Computed values

Task: estimate the SevenNet-l3i5 (machine-learned potential) result for a (11$\bar{2}$0)-oriented surface of wurtzite CdO (14.5 Å thick layer).
Answer: surface energy γ 0.72 J m⁻²
In experiments on CdO (Fm-3m), the mean surface energy is 0.5 J/m² (rough surface enthalpy from heat of dissolution of powder, heat of solution calorimetry).

Task: estimate the DFT-r2SCAN result for a (311)-oriented surface of NiSi$_{2}$ (space group Fm$\bar{3}$m) (14.6 Å thick layer).
Answer: workfunction 4.97 eV
In experiments on NiSi2 (Fm-3m), the work function is 5.03 eV.

Task: estimate the HISS result for the (101) surface of Sc4ZrN4 (space group I4/m) (11.4 Å film).
Answer: workfunction 2.81 eV

Q: What does r2SCAN+rVV10 give for a neutral Sc-site vacancy (11-fold site) in Ni$_{2}$RhSc$_{4}$ (space group R$\bar{3}$m) (28-atom cell, chemical potentials of the pure elements)?
A: The E$_{f}$ is 1.92 eV.

Q: What does DFT-PBEsol give for Mg2Y2Ag3Au (space group I4mm)?
A: The atomic volume is 20.4 Å3/atom.

Q: What does r2SCAN+D3(BJ) give for HfZr2NbS8 (space group C2/m)?
A: The ΔE$_{f}$ is -1.69 eV atom⁻¹.

Q: What does r2SCAN+rVV10 give for Cu substituting for Mg in CaMgS2O8 (space group P-3m1) (1 in 6)?
A: The total spin moment per cell is 1 μ_B and the largest local magnetic moment (spin contribution) is 0.744 μ_B.

Task: estimate the DFT-PBEsol result for a (100)-oriented surface of Cr$_{2}$ReO$_{6}$ (space group P4$_{2}$/mnm) (9.0 Å thick layer).
Answer: workfunction 5.33 eV